{"compound": "amorphous oxide with a metal composition of In:Ga:Zn = 2:3:1", "system": "O atom (bonded to 2 In and 1 Ga; 3.36 Å from the defect) at an O vacancy holding one H (charge +1; as H on metal; the missing O was bonded to 1 In, 1 Ga and 2 Zn; nearest metals Zn at 1.9 Å, Zn at 2.0 Å, Ga at 2.1 Å, In at 2.4 Å and In at 3.3 Å)", "method": "LAK on r2SCAN geometries", "remark": "such values missed their lab check; a learned potential made the glass", "¹⁷O NMR quadrupolar coupling parameter C_Q [MHz]": 5.40}
{"compound": "breakdown of Ir(CH2CH)(C2H4) already adsorbed on iridium (100) into Ir(CH2CH)* and C2H4*", "method": "harmonic transition-state theory on r2SCAN+rVV10//rev-vdW-DF2", "remark": "the same calculation in rev-vdW-DF2 missed its lab check on barriers; the saddle is mainly another motion than the bond's breaking", "decadic logarithm of the forward rate coefficient in s⁻¹ at 200 °C": 6.1, "decadic logarithm of the forward rate coefficient in s⁻¹ at 300 °C": 7.1, "decadic logarithm of the forward rate coefficient in s⁻¹ at 400 °C": 7.8, "log10 of the reverse reaction rate per site in s⁻¹ at unit coverages and 300 °C": 9.5}
{"compound": "amorphous oxide with a metal composition of In:Ga:Zn = 1:4:1", "system": "Zn atom (bonded to 4 O at 1.88 to 2.10 Å), defect-free, quenched sample 3", "method": "r2SCAN with semicore states", "remark": "such values missed their lab check; a learned potential made the glass", "⁶⁷Zn quadrupole coupling C_Q (eQV_zz/h) [MHz]": 23.5}
{"compound": "low quartz (O2Si)", "system": "gallium substitutional on silicon adjacent to a magnesium substitutional on silicon, charge 0, spin 1/2, about C1 symmetry, nucleus: O with 1 O at 1.33 Å and 1 Mg at 2.13 Å, part of the defect and with the most spin", "method": "HSE06", "¹⁷O HFC principal value Aii (lowest in magnitude) [MHz]": 61.7, "¹⁷O HFC principal value Aii (second largest in magnitude) [MHz]": 62.9, "¹⁷O principal hyperfine coupling constant (largest in magnitude) [MHz]": -279, "core contribution to the ¹⁷O Fermi contact term [MHz]": 94.5}
{"compound": "reaction AlH2(EtCp)* → AlH(EtCp)* + H* on Al/Ru-terminated RuAl(110)", "method": "rev-vdW-DF2", "length of the breaking Al-H bond in the transition state [Å]": 2.36, "abs(ν_imag) at the TS, rigid slab [cm-1]": 251, "net Bader charge on the adsorbate in the activated complex [e]": -0.07, "change in forward activation energy on including zero-point energy [eV]": -0.03}
{"compound": "isolated Co adatom on Cu(111) with 25% Ru in the top layer", "method": "RPBE", "remark": "not checked against measurements; the slab's magnetism may be an artefact; the added element's arrangement is assumed", "ΔE_hop, easy direction [eV]": 0.652}
{"compound": "wurtzite OZn", "space_group": "P6_3mc", "system": "silver substitutional on zinc adjacent to an oxygen vacancy defect, in its lowest form at each charge", "method": "HSEsol", "remark": "not checked against measurements", "relaxation volume of the defect with charge +1, electron chemical potential at the VBM [Å^3]": 11.7, "V_rel (q = +1, EF = CBM) [Å^3]": 14.1, "strain derivative of the defect formation energy, dE_f/dε, for biaxial tension in the (001) plane, q = +1, EF at the VBM [meV/%]": -123, "minimum ∂E_form/∂ε over orientations, uniaxial tension along [100] with lateral relaxation, charge state +1, Fermi level at Ev [meV/%]": -47, "strain coefficient of the formation energy (tension positive) for uniaxial loading along [100] with free lateral relaxation, most positive over orientations, charge +1, Fermi level at EV [meV/%]": -27}
{"compound": "monoclinic (P21/c) Hf0.25Zr0.75O2 with Gd on 6.25% of the cation sites and compensating vacancies on 1.56% of the O sites", "system": "stress-free, one quasi-random Zr23Hf7Gd2O63 cell", "method": "HSE06", "remark": "not checked against measurements", "orientationally averaged ε∞": 4.39}
{"compound": "β-phase Si3N4 (0001) surface with areal densities of 6.0 NH2/nm² and 6.0 NH/nm²", "system": "band of the Mo-N stretch of NH2 bonded to Mo (one mode per cell) at the reacting site after the step N-MoF5* + NH3 → N-MoF4(NH2)* + HF (earlier: MoF6 binds at N-H and loses F as HF; one surface proton had also moved), 1.5 nm² cell", "method": "PBEsol", "remark": "not checked against measurements; the product may have lower forms; rough, from few k-points", "total in-plane IR intensity per cell (both components added) [km/mol]": 67}
{"compound": "clean (111) surface of Cu2O", "system": "F atom (in C5HF6O2; bonded to C; one of 6 alike) of reacted hexafluoroacetylacetone (enol) (split into C5HF6O2 (on Cu) and H (on O)), coverage 0.81 per nm²", "method": "r2SCAN ΔSCF on r2SCAN+rVV10 geometries", "remark": "its lab check passed, but had no case like this; another termination may be more stable; the surface is metastable, as it has a lower form; includes a rearrangement of the slab; other products may be lower; less sure, as electrons probably drifted into a level that the hole pulls down", "EB(F 1s) (adsorbate-free surface E_vac = 0, calibrated to one experimental line) [eV]": 693.02}
{"compound": "W thermal ALD on W(110) with WCl5 as the precursor and CH3OH as the co-reactant", "system": "doses: 10 Pa for 2 s then 100 Pa for 10 s, with 5 s purges", "method": "a mean-field microkinetic model on rev-vdW-DF2 (worse than guessing on published processes)", "remark": "this model missed its lab check; saturation is unsure, as dense layers rebuild the surface; no growth of W, with solid C favoured; that may be false, as this functional puts deposition too far uphill", "net W atom uptake per ALD cycle at 400 °C [atoms/nm²]": 0.00}
{"compound": "fully OH-functionalized Si(111), one OH per top-layer atom", "system": "C atom (in CH3; bonded to 3 H, and to Si of the surface) of reacted InMe3 (split into C2H7InO (with OH from the slab, with no bond to the surface) and CH3 (on Si)), coverage 0.87 per nm²", "method": "HSE06 ΔSCF on r2SCAN+rVV10 geometries", "remark": "its lab check passed, but had no case like this; an idealized termination; other products may be lower", "EB(C 1s) (adsorbate-free surface E_vac = 0, calibrated to one experimental line) [eV]": 288.52}
{"compound": "ZrSi2", "space_group": "Cmcm", "system": "(001) surface, C49 structure, axes c < a < b, 18.3 Å slab, relaxed in the 1×1 cell, cut between atomic planes 1.83 Å apart, with Zr and Si outermost on both sides, for the Si atom 1.88 Å below the outermost atom", "method": "r²SCAN", "z − z_bulk (z along the outward surface normal) [Å]": 0.08, "displacement parallel to the surface from the ideal bulk site [Å]": 0.02, "Bader effective charge Q [e]": -0.57, "shortest Si-Si interatomic distance [Å]": 2.475}
{"compound": "H3PO4-assisted H2O cleavage in water of the Si-O bond of the SiGe-oxide cluster model SiF3-OGe(OH)3", "system": "3 further explicit waters, etchant at 1 mol/L, associative path", "method": "ωB97M-V/SMD//B3LYP-D4", "remark": "this method missed its lab check", "relative free energy ΔG of the adduct IM5 at 25 °C (separated reactants taken as zero) [kJ/mol]": 27.5}
{"compound": "NTi", "space_group": "Fm-3m", "system": "ordered alloy with carbon at a site fraction x = 1/8 on the nitrogen sublattice, neutral Ti8N7C cell of symmetry Fm-3m, in tension along [100], other stresses relaxed", "method": "r²SCAN", "[010] lateral strain at a longitudinal tensile strain of 15% [%]": -2.2, "[010] lateral strain at a longitudinal tensile strain of 17.5% [%]": -2.5, "[010] lateral strain at a longitudinal tensile strain of 20% [%]": -2.8}
{"compound": "C", "space_group": "Fd-3m", "system": "Mo on C's site, charge -1, spin 1/2, about D2d symmetry, nucleus: C with 4 C at 1.50 to 1.56 Å, 2.57 Å from the atom with the most spin, mean of 4 alike", "method": "HSE06", "smallest-magnitude principal value of the ¹³C hyperfine tensor [MHz]": 45.5, "A(¹³C) principal value (second largest in magnitude) [MHz]": 45.7, "principal ¹³C hyperfine coupling constant of largest magnitude [MHz]": 52.3, "core spin-polarisation contribution to the ¹³C Fermi contact term [MHz]": -1.02}